DFT results

When an In atom (neighbours O at 2.07, 2.08, 2.14, 2.21, 2.38 and 2.38 Å; nearest metal Zn at 3.07 Å; 2.69 Å from the defect) at interstitial H (charge +1; as a hydroxyl; nearest metals Ga at 2.5 Å, Ga at 2.5 Å, In at 2.7 Å, In at 2.7 Å and In at 3.0 Å) in amorphous InGaZnO4 generated with a cooling rate of 3 K/ps is calculated with r2SCAN meta-GGA (remark: not checked against measurements; a learned potential made the glass; without the cell's charged background, about 0.2 eV higher per unit of positive charge; with the core hole its sign may differ), the initial-state ΔBE(In 1s) vs. the In mean in the defect-free film is 0.19 eV and the In 1s BE shift (initial state only, same atom, defective minus pristine) is 0.38 eV.